Calculated properties

With PET-OMAD-S (machine-learned potential), we obtain for orthorhombic Sc₂SiGe (Amm2, orthorhombic) (remark: without LO-TO splitting) a highest phonon wavenumber at q = 0 (without LO–TO splitting) of 340 cm^-1.
With DFT-PBEsol, we obtain for monoclinic BiLaO₂Se (P2₁/m, monoclinic) (+1.5% [001] uniaxial strain) a strain energy E_s of 1.528 meV per atom and a uniaxial stress (tension positive) of 1.579 GPa.
With DFT-HSE06, we obtain for Hf6NiGa2 (P-62m) a ΔE_f of -0.41 eV per atom.
With DFT-r2SCAN, we obtain for trigonal HfSiC₂ (P3m1, trigonal) (-0.5% [0001] uniaxial strain) an average strain perpendicular to the loading direction of 0.164 %.
With PET-OMAD-S (machine-learned potential), we obtain for Au2In3Sn (R3m) a ΔE_f of -0.22 eV per atom.
Calculations on Na2ScO6Cl (R-3) with DFT-HSE06 (remark: doubtful: two programs disagree under PBEsol; without LO-TO splitting) yield a highest phonon wavenumber at q = 0 (without LO–TO splitting) of 834 cm^-1.
With DFT-r2SCAN, we obtain for tetragonal Sr₂SF₂ (I4/mmm, tetragonal) a mass per unit volume of 4.185 g/cm³, a nearest-neighbor distance averaged over all atoms of 2.606 Å, a unit cell dimension a of 3.895 Å, a unit-cell parameter c of 12.83 Å and a mean interatomic distance between strontium and its 4 nearest neighbouring atoms of 2.444 Å.
Calculations on Zr2MoCu (Fm-3m) with DFT-PBEsol yield a ρ(300 K) of 18.7 μΩ cm.
Calculations on orthorhombic AgMo (Amm2, orthorhombic) with DFT-PBEsol yield a Debye temperature from elastic constants of 328.8 K.
With DFT-HSE06, we obtain for monoclinic CaGeP₂O₈ (C2/m, monoclinic) a ΔE_f of -2.48 eV per atom.
With DFT-HSE06, we obtain for tetragonal MgRuSc₂ (P4/mmm, tetragonal) (pressure: 1.5 GPa) (remark: without LO-TO splitting) a highest phonon wavenumber at q = 0 (without LO–TO splitting) of 306 cm^-1.
With DFT-r2SCAN, we obtain for orthorhombic Hf₂PbSrS₄O₂ (Imm2, orthorhombic) a K_0 of 81 GPa.